DFT results

CaRuZn₂ in No. 123
functional: hybrid DFT (HSE06)
E_form: -0.08 eV atom⁻¹

BaAl₂AuZn in No. 107
functional: MS-B86bl
remark: doubtful: it includes the strain energy of another functional's geometry
E_form: -0.45 eV atom⁻¹

Nb₃C₂ in No. 12
functional: hybrid DFT (HSE06)
remark: doubtful: it includes the strain energy of another functional's geometry
E_form: -0.70 eV atom⁻¹

Sr2ScRuO6 in Fm-3m
functional: rSCAN
remark: not the ground state
E_form: -2.79 eV atom⁻¹

RuPt4 in R-3m
functional: DFT (PBEsol)
E_form: 0.00 eV atom⁻¹

LiMgAs in F-43m
functional: rSCAN
E_form: -0.89 eV atom⁻¹

BaRhO6I in P312
functional: SCAN+rVV10
E_form: -1.48 eV atom⁻¹

InPS₄ in No. 82
functional: PET-OMat-S (machine-learned potential)
E_form: -0.39 eV atom⁻¹